Simulation summary

one gallium atom on free-standing monolayer 1H-WSe2 with a vacancy of one tungsten and three of its selenium neighbours (cut from the upper face) was studied in rev-vdW-DF2 on r²SCAN+rVV10 geometries (remark: not checked against measurements; leaving the opening costs more), where its trans-sheet penetration energy barrier measured from the deepest adsorption or binding site equals 0.77 eV.
Within RPBE on r²SCAN+rVV10 geometries, one Co atom on free-standing pristine monolayer 1T-TiS2 (remark: not checked against measurements) is found to have a trans-sheet penetration energy barrier measured from the deepest adsorption or binding site of 1.81 eV.